Q: What does DFT-r2SCAN give for Au1 In3 Pt1 Sc3 [P-6]?
A: The interband ε2 (3 eV) is 14 and the interband ε2 (5 eV) is 7.8.